Calculated properties

GeMoSi3W [P4mm]; DFT (PBEsol); V/N 13.7 Å³ per atom